With DFT (PBEsol), we obtain for the (001) face of Sn₂AuSb₂ (space group No. 15) (thickness t = 13.0 Å) a DOS near EF (about ±0.2 eV) of 0.404 states/eV per atom.